Simulation summary

When the (1 1 0) surface of cubic Al2IrV (space group Fm-3m, cubic) (6.4 Å thin film) is calculated with LDA, the specific surface energy is 2.18 J/m2.
We ran PET-OMat-S (machine-learned potential) on the (100) surface of Ta5Mo4 (space group I4/mmm) (14.5 Å film) and found that its specific surface energy is 3.26 J/m2.